Simulation summary

r²SCAN+rVV10 predicts that TbAg₃(CN)₆·3H₂O (No. 193) has a ΔHf of -0.4 eV atom⁻¹. r²SCAN+U predicts that PuNpKBr₆ (No. 163) has a μ0M of 0.33 T.